First-principles data

According to HSE12s, Co3Ag2Ru3 intermetallic (P3m1) (remark: not the ground state) has a calculated band gap of 0.0 eV. According to PBEsol, TiNbZn2 intermetallic (P4/mmm) has a volume of 15 Å³ per atom.